Computed values

The reaction BCl3(g) + H* → BCl2* + HCl(g) (exchange with a surface group; the two bonds swap partners) at a surface Si atom at a step's edge on H-covered Si(001)-2×1 with unrebonded SB steps (4.73 nm² cell) was studied in HSE06-D3(BJ)//r²SCAN+rVV10 (remark: not checked against measurements), where its energy of adsorption before reaction, with negative values for bound states equals -0.39 eV, its reaction energy from separated reactants to separated products equals 0.45 eV, its pre-desorption reaction energy, from separated reactants to adsorbed products equals 0.24 eV and its energy cost of desorbing the gaseous product from the surface equals 0.22 eV. The reaction O-Ta(NMe2)4* + H2O → O-Ta(NMe2)3(OH)* + HNMe2 (co-reactant's ligand exchange; following O-H* + Ta(NMe2)5 → O-Ta(NMe2)4* + HNMe2; the grafted Ta is bonded to one O of the surface) on α-cristobalite SiO2(101) with 4.9 single silanols per nm² (1.63 nm² cell) was studied in rev-vdW-DF2//r²SCAN+rVV10 (remark: not checked against measurements), where its energy of adsorption before reaction, with negative values for bound states equals -0.63 eV, its reaction energy from separated reactants to separated products equals -0.39 eV, its overall reaction energy at the best site found, separated reactants to separated products equals -0.64 eV, its pre-desorption reaction energy, from separated reactants to adsorbed products equals -1.31 eV and its energy cost of desorbing the gaseous product from the surface equals 0.92 eV.